Calculations on lithium metatantalate [R3c] (LiNbO3 prototype, [10-11] tensile loading, all other stresses zero) with GGA-PBEsol (remark: not checked against measurements; the functionals may not fail in the same way; in r2SCAN an instability sets in before the peak) yield an engineering tensile strain at the peak stress of 7.9 %.

With GGA-PBEsol, we obtain for tantalum(III) nitride [P-6m2] (WC prototype, [10-10] tensile loading, all other stresses zero) (remark: not checked against measurements) an engineering tensile strain at the peak stress of 20 %.

With RPBE, we obtain for Ge [Fd-3m] (in tension along [211], other stresses relaxed) (remark: not checked against measurements) an engineering tensile strain at the peak stress of 20 %.

Calculations on HfO2 [P21/c] (baddeleyite structure, axes a < b < c, β = 100°, in tension along [001], other stresses relaxed) with GGA-PBEsol (remark: not checked against measurements) yield an engineering tensile strain at the peak stress of 8.8 %.

With r²SCAN, we obtain for indium metal [I4/mmm] (body-centred tetragonal structure, in tension along [110], other stresses relaxed) (remark: not checked against measurements; in r2SCAN the structure is unstable, or nearly so, even before it's strained; so low a stress is rough, and there may be a later peak; the functionals may not fail in the same way; earlier instabilities weren't tested; the crystal gives way abruptly) an engineering tensile strain at the peak stress of 2.5 %.

With GGA-PBEsol, we obtain for cadmium(II) telluride [F-43m] (under uniaxial tension along [111], all other stress components relaxed) (remark: not checked against measurements) an engineering tensile strain at the peak stress of 16.5 %.

With r²SCAN, we obtain for gold dialuminide [Fm-3m] (CaF2-type, under uniaxial tensile stress along [111]) (remark: not checked against measurements) an engineering tensile strain at the peak stress of 22.5 %.

With RPBE, we obtain for titanium disilicide [Fddd] (C54-type structure, setting with b < a < c, [101] tensile loading, remaining stresses relaxed to zero) (remark: not checked against measurements) an engineering tensile strain at the peak stress of 15 %.

Calculations on CeO2 [Fm-3m] (fluorite-type structure, in tension along [111], other stresses relaxed) with r²SCAN (remark: not checked against measurements) yield an engineering tensile strain at the peak stress of 15 %.

Calculations on IrO2 [P42/mnm] (rutile-type structure, in tension along [100], other stresses relaxed) with r²SCAN (remark: not checked against measurements; run without spin, though a magnetic state lies lower at the highest stress) yield an engineering tensile strain at the peak stress of 32.5 %.

With GGA-PBEsol, we obtain for carborundum [P6_3mc] (4H polytype, [10-11] uniaxial tension, all other stress components zero) (remark: not checked against measurements) an engineering tensile strain at the peak stress of 20 %.

With RPBE, we obtain for GaP [F-43m] (in tension along [110], other stresses relaxed) (remark: not checked against measurements) an engineering tensile strain at the peak stress of 25 %.